First-principles data

- GeSbSe (Pnna): HSE06+D3 average volume per atom 28 A^3/atom
- Na4CdP2 (sodium cadmium phosphide) (C2): r2SCAN+rVV10 average volume per atom 22 A^3/atom
- AlSi3C3N (Pmm2): HSE06 hybrid DFT average volume per atom 10 A^3/atom
- La4Sn2O (lanthanum tin oxide) (I4/mmm): r2SCAN meta-GGA average volume per atom 30 A^3/atom
- NaCa2Ga2N2F (P4/nmm): r2SCAN meta-GGA average volume per atom 15 A^3/atom
- BaLaNb2O3N3 (Pmc21): r2SCANh average volume per atom 14 A^3/atom
- NaNpO4 (sodium neptunium oxide) (Cmmm): r2SCAN+U average volume per atom 14 A^3/atom
- Nb6IrAl intermetallic (Pm-3): r2SCAN meta-GGA average volume per atom 17 A^3/atom